Q: What does r2SCAN ΔSCF on r2SCAN+rVV10 geometries give for an N atom (in C11H24HfN3; bonded to 2 C and Hf; N-C 1.43 to 1.44 Å, N-Hf 2.10 Å) of reacted HfCp(NMe2)3 (turned into C11H24HfN3 (with H from the slab, on O)) on monoclinic ZrO2(-111) hydroxylated to 4.5 bridged OH groups/nm² (adsorbate coverage of 0.75 per nm²) (remark: not checked against measurements; other products may be lower)?
A: The N 1s core-level shift (CLS) from the N site with 2 C and one Hf as bonded neighbors in gas-phase Hf(C5H5)(NMe2)3 is -0.96 eV, the initial-state N 1s CLS (ref.: N bonded to 2 C and Hf in gas-phase HfCp(NMe2)3) is -0.04 eV and the ΔBE_final(N 1s) (screening term, vs N bonded to 2 C and Hf in gas-phase HfCp(NMe2)3) is -0.92 eV.

Task: estimate the scalar-relativistic MP2 result for an isolated pair of neutral Tc and Te atoms (lowest electronic state found, relative to the separate atoms) (remark: not checked against measurements).
Answer: interaction potential at an internuclear distance of 1.5 Å 30.18 eV, interaction potential at an internuclear distance of 1.6 Å 18.23 eV, interaction potential at an internuclear distance of 1.8 Å 5.548 eV, interaction potential at an internuclear distance of 2 Å -0.183 eV and interaction potential at an internuclear distance of 2.2 Å -2.328 eV